We ran HSE on an O self-interstitial (O_i) in ZnO (charge +1, spin 1/2, about C1 symmetry, nucleus: O with 1 O at 1.32 Å and 2 Zn at 2.07 Å, part of the defect and with the most spin, mean of 2 alike) and found that its integrated p spin density inside the atomic PAW sphere is 0.370 electrons.
When the reaction HCl* → Cl* + H* on Al/Ni-terminated NiAl(110) precovered with 8.5 O per nm² (0.94 nm² cell) is calculated with harmonic transition-state theory on optB88-vdW//rev-vdW-DF2 (remark: the same calculation in rev-vdW-DF2 missed its lab check on clean surfaces' barriers; the barrier may be too high, as the path starts above the reactants' lowest state; the surface itself rearranges; the layer rearranges into a higher form than its reference, and a lower one may exist), the 200 °C forward rate constant, log10(k/s⁻¹) is 5.9, the 300 °C forward rate constant, log10(k/s⁻¹) is 6.9, the 400 °C forward rate constant, log10(k/s⁻¹) is 7.6 and the log10 of the reactive uptake coefficient at 300 °C, excluding site blocking by the layer is -4.6.